Computed values

[r2SCAN+D3(BJ)] 1T-TiSe2 [No. 164], two-dimensional crystal, 2 layers (remark: doubtful): workfunction = 5.45 eV
[PBE+D3(BJ)] rhombohedral Li-Ag-Pb-Bi compound Li4Ag2PbBi [No. 160], (11-20) face, 7.1 Å film: workfunction = 4.03 eV
[PW91] Ag, film, in (10-10) orientation,, about 10 Å thick, with Pd for the outermost Ag: workfunction = 4.83 eV
[DFT (LDA)] PdNb2S6 [C2/m], sheet, 1 layer: workfunction = 5.96 eV
[DFT-PBEsol] InBi2SbS2Te4, neutral Bi on the Te site (Bi_Te) (site 4 of 4) in a sheet, 20-atom cell (remark: doubtful): workfunction = 4.97 eV
[DFT (r2SCAN)] monoclinic Co-Al compound Co2Al3 [No. 12], (100) face, 3.7 Å film: workfunction = 4.00 eV
[DFT-PBE] tetragonal Ni2YB2C [No. 139], (100) face, 7.0 Å film: workfunction = 3.80 eV
[DFT-PBEsol] Hf-Zr compound HfZr, film, in (11-20) orientation,, about 8 Å thick, with Ga for the outermost Hf: workfunction = 3.60 eV